Computed values

Ta 4f7/2 in Li₂TaNbO₆ in R3 was studied in HSE06, where its binding energy below the valence band edge equals 22.29 eV.
The Sc 2p3/2 core level of pyrochlore Sc2Si2O7 in Fd-3m was studied in HSE06, where its binding energy below the valence band edge equals 398.73 eV.
N 1s in Si₂(CN₂)N₂ in Aea2 (reference: TiN, in space group 225) was studied in r²SCAN, where its binding energy below the valence band edge equals 396.56 eV, its core-level binding energy shift equals -0.61 eV, its initial-state contribution to the core-level shift equals -2.79 eV and its final-state relaxation component of ΔBE equals 2.18 eV.
Within r2SCAN+U, the Ba 3d5/2 core level of Ba2VO(PO4)2 in C2/c is found to have a binding energy below the valence band edge of 778.26 eV.
The Sn 3d core level of SnGe3Te4 in R3m (reference: white tin, in space group 141) was studied in r²SCAN, where its binding energy below the valence band edge equals 485.79 eV, its core-level binding energy shift equals 0.89 eV, its initial-state contribution to the core-level shift equals 0.49 eV and its final-state relaxation component of ΔBE equals 0.40 eV.
The Ca 2p core level of CaV4O9 in P4/n (reference: calcium, in space group 225) was studied in r²SCAN, where its binding energy below the valence band edge equals 346.06 eV, its core-level binding energy shift equals -0.14 eV, its initial-state contribution to the core-level shift equals -2.81 eV and its final-state relaxation component of ΔBE equals 2.67 eV.
Mo 3d5/2 in 3R-molybdenum(IV) selenide was studied in HSE06, where its binding energy below the valence band edge equals 227.03 eV.
Within HSE06, the Hf 4f7/2 core level of HfTiO4 in P-1 is found to have a binding energy below the valence band edge of 13.48 eV.